First-principles data

ZnInGaO4 in R3m, Au on In's site, ordered model, charge +2, no free-carrier scattering, 1e20 defects/cm³
functional: r²SCAN + T-matrix and Boltzmann transport
remark: this method missed its lab check on dopants that give free carriers; the defect's scattering is probably a little low; the change in the bonds probably reaches beyond the atoms calculated; the real, disordered material conducts heat much less well
mode-averaged phonon-defect scattering rate at ν = 0.5 THz: 0.032 ns⁻¹
mode-averaged phonon-defect scattering rate at ν = 1 THz: 0.44 ns⁻¹
mode-averaged phonon-defect scattering rate at ν = 1.5 THz: 2.3 ns⁻¹
mode-averaged phonon-defect scattering rate at ν = 2 THz: 11 ns⁻¹
mode-averaged phonon-defect scattering rate at ν = 3 THz: 54 ns⁻¹
mode-averaged phonon-defect scattering rate at ν = 4 THz: 77 ns⁻¹